## rutile VO2 (P4_2/mnm, tetragonal), +1.6% biaxial strain in the (001) plane
GGA-PBEsol results
computed band gap: 0.00 eV
experimental value: unstrained VO2 (monoclinic M): band gap = 0.7 eV (approximate, insulating low-temperature phase)